Computed values

wurtzite gallium(III) nitride [P6_3mc], pair made of substitutional Li on the Ga site and substitutional Sc on the Ga site, charge -1, spin 1/2, about C1 symmetry, nucleus: Ga with 4 N at 1.93 to 1.95 Å, 1.94 Å from the atom with the most spin, the lower in isotropic coupling's size of 2 such | r2SCAN on HSE06 geometries (remark: the isotropic part lacks core polarization; in a test radical the isotropic part was over 25% off the all-electron value) | ⁶⁹Ga isotropic hyperfine coupling -98.5 MHz | dipolar hyperfine coupling T(⁶⁹Ga) (A∥ = A_iso + 2T) -0.46 MHz
monoclinic gallia, pair made of substitutional Li on the Ga site and substitutional N on the O site, charge +2, spin 1/2, on the Ga site with 4 O at a mean 1.84 Å and the O site with 3 Ga at a mean 1.87 Å, about C1 symmetry, nucleus: Ga with 4 O at 1.83 to 1.88 Å, 5.49 Å from the atom with the most spin | hybrid DFT (HSE06) (remark: the isotropic part lacks core polarization) | ⁶⁹Ga isotropic hyperfine coupling 5.77 MHz | dipolar hyperfine coupling T(⁶⁹Ga) (A∥ = A_iso + 2T) 0.50 MHz